DFT results

With r²SCAN + SOC, we obtain for Ag3At2Cl [Imm2] a spin splitting ΔE_VB of 280 meV, a valence-band spin-splitting strength α_v of 0.92 eV Å, a spin-orbit-induced spin splitting in the conduction band of 17 meV and a coefficient α of the linear-in-k spin splitting in the conduction band of 0.74 eV Å.

With r²SCAN, we obtain for Na₃PoF [Pm3̄m] a calculated minimum vertical gap between the valence and conduction bands of 2.40 eV and a calculated band gap with SOC of 1.68 eV.